Simulation summary

formula  symmetry  system  method  remark  result
quartz (silica)  P3₂21  Pt interstitial, total spin moment of 1 μB in the -1 charge state and 0 μB in the -2 charge state, with a metastable structure in the -1 charge state  DD-r2SCAN  one charge is never the lowest (negative U)  trap level Et − Ev (-1/-2) 6.23 eV; trap depth Ec − Et (-1/-2) 4.35 eV
extra Cd atom in amorphous fluorosilicate glass (SiOF) with 7% F  -  ensemble mean over amorphous models, lowest-energy site in each  r2SCAN+rVV10 on r2SCAN geometries  not checked against measurements; the glass is a bond-switching model  trap level Et − Ev (+2/+1) 1.88 eV; trap level Et − Ev (+1/0) 2.62 eV
rhombohedral barium titanate  R3m  substitutional Al impurity at the Ti site  DD-RSH-CAM  this method missed its lab check  trap level Et − Ev (+1/-1) 1.67 eV; trap depth Ec − Et (+1/-1) 3.63 eV
O adatom on free-standing monolayer SnO  -  -  dielectric-dependent range-separated hybrid r2SCAN  such values missed their lab check  trap level Et − Ev (+2/0) 1.41 eV; trap depth Ec − Et (+2/0) 4.21 eV; (+2/0) transition level referenced to vacuum -5.65 eV; trap level Et − Ev (0/-2) 3.37 eV; trap depth Ec − Et (0/-2) 2.25 eV; (0/-2) transition level referenced to vacuum -3.68 eV